DFT results

Calculations on an O atom (bonded to 2 In and 1 Zn; 2.69 Å from the defect) at interstitial H (charge -1; as a hydroxyl; nearest metals Zn at 2.4 Å, In at 2.7 Å, Zn at 2.8 Å, In at 2.9 Å and In at 2.9 Å) in a-InGaZnO4 at a low density of 5.24 g/cm³ with r²SCAN (remark: such values missed their lab check; a learned potential made the glass; it may ionize in a larger cell; metals trap two of the electrons, and in HSE06 such forms are almost never as stable as charge +1) yield a nuclear quadrupole coupling constant C_Q of ¹⁷O of 3.66 MHz and a quadrupolar asymmetry parameter ηQ of 0.47.